Computed values

| crystal | method | remark | rate per path of hopping on the terrace (250 °C) [s⁻¹] | rate per path of hopping on the terrace (400 °C) [s⁻¹] |
|---|---|---|---|---|
| single Cu adatom at a B-type step on Cu(111) with 50% Si in the edge row, at every other site | transition-state theory on RPBE with r2SCAN+rVV10's prefactor | the same calculation in r2SCAN+rVV10 missed its lab check on barriers; the added element's arrangement is assumed; only a scale, as the barrier is under 3 kT | 2e+11 | 3.4e+11 |